## In8Al4P6SbAs5 (space group Cm)
DFT-r2SCAN results
cell volume per atom: 25.7 Å3/atom

## Pd2Sn3 (space group P63/mmc)
DFT (LDA) results
cell volume per atom: 20.7 Å3/atom

## BaCuPd₂O₄ (space group Ama2)
DFT-PBEsol results
cell volume per atom: 12.7 Å3/atom

## TiMnIrSn (space group F-43m)
DFT-PBEsol results
cell volume per atom: 14.6 Å3/atom

## Ba₉Bi₂AsO₃ (space group P-3m1)
MACE-MPA-0 (machine-learned potential) results
cell volume per atom: 33.9 Å3/atom

## Cd₄Al₃GaBi₄Te₄ (space group R3m)
DFT-r2SCAN results
cell volume per atom: 33.6 Å3/atom

## CoAu₅InSn (space group Pm)
PET-OMat-S (machine-learned potential) results
cell volume per atom: 18.4 Å3/atom

## AgCuGa2Te3Se (space group P1)
DFT-r2SCAN results
cell volume per atom: 27.5 Å3/atom

## TiCuGeSi (space group P4/nmm)
CHGNet 0.3.0 (machine-learned potential) results
cell volume per atom: 14.5 Å3/atom

## RhPtAl₂ (space group P4/mmm)
rVV10 results
cell volume per atom: 14.4 Å3/atom

## Mg₆SeSTe₄ (space group Cm)
DFT-HSE06 results
cell volume per atom: 30.2 Å3/atom

## BiSb₃O₂S₄ (space group Cm)
SevenNet-0 (machine-learned potential) results
cell volume per atom: 23.9 Å3/atom

## Zr₂Pd₄ZnAl (space group P-3m1)
PET-OMat-S (machine-learned potential) results
cell volume per atom: 17.3 Å3/atom

## Li₂SrPH (space group Cmcm)
DFT-HSE06 results
cell volume per atom: 16.1 Å3/atom

## RaAs₂O₆ (space group P-31m)
DFT-PBEsol results
cell volume per atom: 14.0 Å3/atom

## ScV₃O₆ (space group R3)
DFT-PBEsol results
cell volume per atom: 10.2 Å3/atom

## Cd3HgZn6S10 (space group Pm)
Stillinger-Weber (force field) results
cell volume per atom: 21.7 Å3/atom

## B₃N₂P (space group I-4m2)
PET-OMAD-S (machine-learned potential) results
cell volume per atom: 7.6 Å3/atom

## Cr₁₂Sn₃Si (space group Fm-3)
DFT-HSE06 results
cell volume per atom: 12.7 Å3/atom

## HfTi3Mn2 (space group P4/mmm)
BEEF-vdW results
cell volume per atom: 15.4 Å3/atom

## AgCuAl2Te4 (space group I-42m)
DFT-HSE06 results
cell volume per atom: 29.1 Å3/atom

## MnFeNi2 (space group R3m)
SevenNet-l3i5 (machine-learned potential) results
cell volume per atom: 10.7 Å3/atom

## silver(I) tricyanomethanide (AgC₄N₃) (space group Ima2)
r²SCAN+D4 results
cell volume per atom: 15.0 Å3/atom

## HfZr₂TiN₄ (space group C2/m)
DFT-r2SCAN results
cell volume per atom: 11.4 Å3/atom

## CdZn₄S₂Se₃ (space group R3m)
Stillinger-Weber (force field) results
cell volume per atom: 22.6 Å3/atom

## ZrTa₅NiGe₂ (space group Amm2)
DFT-PBEsol results
cell volume per atom: 16.6 Å3/atom

## VCr₃Fe₁₀ (space group Amm2)
MACE-MPA-0 (machine-learned potential) results
cell volume per atom: 11.9 Å3/atom

## MnFeAl (space group I4mm)
PET-OMat-S (machine-learned potential) results
cell volume per atom: 11.6 Å3/atom

## Ag₂SiSSe₂ (space group Cmc2₁)
PET-OMAD-S (machine-learned potential) results
cell volume per atom: 22.5 Å3/atom

## NiCuAl₂ (space group P4/mmm)
DFT-PBEsol results
cell volume per atom: 12.3 Å3/atom

## ZrNbBi (space group Fmmm)
r²SCAN+SOC results
cell volume per atom: 22.4 Å3/atom

## La₂Y₂Zn₃Ga (space group R3m)
PET-OMat-S (machine-learned potential) results
cell volume per atom: 25.0 Å3/atom